Computed values

Within LAK on r2SCAN geometries, a Zn atom (bonded to 4 O; 2.86 Å from the defect) at an O vacancy holding one H (charge +1; as H on metal; the missing O was bonded to 3 In; nearest metals In at 2.1 Å, In at 2.1 Å, In at 2.2 Å, Zn at 2.9 Å and Ga at 3.4 Å) in amorphous InGaZnO4 quenched at 3 K/ps (remark: such values missed their lab check; a learned potential made the glass) is found to have a C_Q(⁶⁷Zn) of 21.5 MHz.